InGeTe2 (R-3m), (10-17) surface by r²SCAN+rVV10 -> E_surf 0.39 J/m^2
tetragonal Sn8Zn7MgAs16 (114) surface (I-4) by r²SCAN -> E_surf 0.70 J/m^2
Ag2HgGeTe4 (I-4), (110) surface by r²SCAN+rVV10 -> E_surf 0.43 J/m^2
Ca7PbCu16S16 (P-3m1), (01-11) surface by r²SCAN -> E_surf 0.35 J/m^2
tetragonal In2CuPS2 (001) surface (I-4m2) by r²SCAN+rVV10 -> E_surf 0.43 J/m^2
hexagonal Ti2Ge (11-20) surface (P6_3/mmc) by r²SCAN -> E_surf 1.73 J/m^2
orthorhombic Zn2La5O2 (510) surface (Ima2) by r²SCAN+rVV10 -> E_surf 0.95 J/m^2
B2 AlIr (211) surface (Pm-3m) by r²SCAN -> E_surf 2.34 J/m^2